Q: What does AM05 give for Ga4AlAsPSb3 (P1, #1) (remark: doubtful: it includes the strain energy of another functional's geometry)?
A: The energy relative to the P1 ordering with 80% unlike pairs is 3.774 meV per atom.